Simulation summary

harmonic transition-state theory on optB88-vdW//rev-vdW-DF2 predicts that the reaction CH2C(C)CO* → CH2CC* + CO* on Ru(10-15) (remark: the same calculation in rev-vdW-DF2 missed its lab check on barriers) has a log10(k1/s⁻¹), forward step, T = 200 °C of 13.0, a log10(k1/s⁻¹), forward step, T = 300 °C of 13.1, a log10(k1/s⁻¹), forward step, T = 400 °C of 13.1 and a log10(k_rev/s⁻¹) at 300 °C, per site at unit coverages of 3.6. harmonic transition-state theory on rev-vdW-DF2 predicts that the reaction CH3NHCHCH2* → CH3NHCCH2* + H* on Rh(111) (remark: this method missed its lab check on barriers) has a log10(k1/s⁻¹), forward step, T = 200 °C of 8.1, a log10(k1/s⁻¹), forward step, T = 300 °C of 8.9, a log10(k1/s⁻¹), forward step, T = 400 °C of 9.5, a log10(k_rev/s⁻¹) at 300 °C, per site at unit coverages of 7.8 and a log₁₀ of the surface reaction probability per collision from the gas phase at 300 °C of 0.0. harmonic transition-state theory on optB88-vdW//rev-vdW-DF2 predicts that BH* → B* + H* on Mo(110) (remark: the same calculation in rev-vdW-DF2 missed its lab check on barriers) has a log10(k1/s⁻¹), forward step, T = 200 °C of 8.4, a log10(k1/s⁻¹), forward step, T = 300 °C of 9.2, a log10(k1/s⁻¹), forward step, T = 400 °C of 9.7 and a log10(k_rev/s⁻¹) at 300 °C, per site at unit coverages of 9.2.